Calculated properties

1. Cu2MgGeS2Se2 (C2, no. 5): TASK harmonic mean of the directional hole effective masses 0.594 m_0
2. Ga2AlP3 (Cm), -1% biaxial strain in the (010) plane: r2SCAN harmonic mean of the directional hole effective masses 0.347 m_0, strain-induced change in total energy 2.596 meV atom⁻¹, half-trace of the in-plane stress tensor (compression negative) -1.978 GPa
3. LiYbO2 (R-3m, no. 166): PBEsol (remark: 4f levels left out) harmonic mean of the directional hole effective masses 1.621 m_0, Voigt–Reuss–Hill shear modulus 50.44 GPa, Hill Young's modulus E_H 129.4 GPa, elastic constant C11 272.5 GPa, elastic constant C12 78.46 GPa
4. Sc2VPO8 (I-4m2, no. 119), at 6 GPa: HSE06 (remark: doubtful: two programs disagree under PBEsol) harmonic mean of the directional hole effective masses 5.259 m_0